Computed values

C12H8Br2GeN2 in C2/c by r2SCAN+rVV10 -> effective electron mass at 5° to the c direction 1.6 mₑ, CB effective mass me* at 5° from the a* direction 4.5 mₑ, b-axis electron effective mass 42 mₑ
BiInBr6 in C2 by r2SCAN+rVV10 -> CB effective mass me* at 10° from the a* direction 1.0 mₑ, b-axis electron effective mass 1.3 mₑ, effective electron mass at 10° to the c direction 1.8 mₑ
K2(N3)I in P4/mbm by r2SCAN -> effective mass of conduction electrons within the a–b plane 0.59 mₑ, electron effective mass along c 1.9 mₑ
CsNiI3 in P6_3/mmc by r2SCAN+U+rVV10 -> effective mass of conduction electrons within the a–b plane 3.4 mₑ, electron effective mass along c 11 mₑ
Rb2SiH2F4 in C2/m by r2SCAN -> b-axis electron effective mass 0.95 mₑ, CB effective mass me* at 8° from the a* direction 0.96 mₑ, effective electron mass at 8° to the c direction 2.8 mₑ
HgInSeBr in P3m1 by r2SCAN+rVV10 -> effective mass of conduction electrons within the a–b plane 0.19 mₑ, electron effective mass along c 0.16 mₑ
Hg2SnF6 in P-1 by r2SCAN+rVV10 -> me* at 10° from b 0.30 mₑ, electron m* at 11° relative to [10−1] 0.79 mₑ, electron m* at 22° relative to [1−11] 1.4 mₑ
As2P in P1 by r2SCAN -> electron m* at 15° relative to [111] 0.12 mₑ, electron m* at 7° relative to [1−1−1] 0.59 mₑ, electron m* at 6° relative to [01−1] 1.9 mₑ
Cs3Sr2Br4Cl3 in Imm2 by r2SCAN+rVV10 -> electron effective mass along c 0.39 mₑ, electron mass parallel to the a-axis 0.40 mₑ, b-axis electron effective mass 0.45 mₑ
NaTlTcBr6 in P-31c by r2SCAN+rVV10 -> effective mass of conduction electrons within the a–b plane 5.4 mₑ, electron effective mass along c 6.8 mₑ
LiHoF4 in I41/a by r2SCAN -> effective mass of conduction electrons within the a–b plane 0.58 mₑ, electron effective mass along c 0.64 mₑ
TlInCl2 in P4mm by r2SCAN+rVV10 -> effective mass of conduction electrons within the a–b plane 0.36 mₑ, electron effective mass along c 0.44 mₑ
NaPrW2O8 in C2/m by r2SCAN -> CB effective mass me* at 6° from the a* direction 1.3 mₑ, effective electron mass at 6° to the c direction 2.1 mₑ, b-axis electron effective mass 7.3 mₑ
Sr2ZnRhO6 in I4/m by r2SCAN -> effective mass of conduction electrons within the a–b plane 1.1 mₑ, electron effective mass along c 20 mₑ
Na2Sn2Ge2O7 in P-3 by r2SCAN -> effective mass of conduction electrons within the a–b plane 0.44 mₑ, electron effective mass along c 0.96 mₑ
AuRhF6 in R-3 by r2SCAN -> effective mass of conduction electrons within the a–b plane 3.5 mₑ, electron effective mass along c 1.4 mₑ